DFT results

rSCAN predicts that scheelite-type caesium pertechnetate (001) (I4<sub>1</sub>/a) (slab thickness = 13.9 Å) (remark: doubtful: it includes the strain energy of another functional's geometry) has a surface formation energy of 0.13 J/m2.

MS-B86bl gives Y<sub>3</sub>PtAl<sub>3</sub>Si<sub>2</sub> (10-10) (P-62m) (slab thickness = 17.8 Å) (remark: doubtful: it includes the strain energy of another functional's geometry) a surface formation energy of 1.10 J/m2.